Calculated properties

Crystal  Space group  System  Functional  Remark  Result
Cs2Rh2Se3S  Cm  -  PBEsol  doubtful  mean electron effective mass 0.30 electron masses
Si3Ge2Sn  Pm  neutral vacancy on the Ge sublattice (next to 1 Si and 3 Sn), supercell size: 24 atoms, reference: pure elements  HSE06  doubtful: it includes the strain energy of another functional's geometry  formation energy 1.83 eV
Mg6ZnGa  I4/mmm  Tl-for-Ga substitution, 1 of 5 replaced  optB88-vdW  doubtful  density of states within about 0.4 eV of the Fermi level 0.358 states/eV per atom
B2 PdAl  Pm-3m  Cd substituting for Pd, 1 in 16  r2SCAN  -  lattice constant a 3.066 Å; mean distance from the doped site to its 8 nearest neighbours 2.758 Å; change in volume per atom 1.447 %